Simulation summary

[SevenNet-0 (machine-learned potential)] TiSiO4 [F-43m], started as F-43m (remark: without LO-TO splitting): highest phonon wavenumber at q = 0 (without LO–TO splitting) = 1060 cm^-1